Simulation summary

In4S4SeTe (C2/m) / PBEsol / electronic density of states near the Fermi level (within about 0.2 eV) 0.411 states/eV per atom
TiW2Al6 (C222), at 12 gigapascals / r2SCAN / electronic density of states near the Fermi level (within about 0.2 eV) 0.709 states/eV per atom
Au2InGa2 (P6_3/mmc), +3% uniaxial deformation along [0001] / r2SCAN / electronic density of states near the Fermi level (within about 0.2 eV) 0.303 states/eV per atom / uniaxial stress σ (positive in tension) 3.649 GPa
TiIn2AlO6 (R3) / r2SCAN / electronic density of states near the Fermi level (within about 0.2 eV) 0.435 states/eV per atom / spin polarisation in the vicinity of the Fermi level 94.39 % / maximum site-projected spin moment 0.783 Bohr magnetons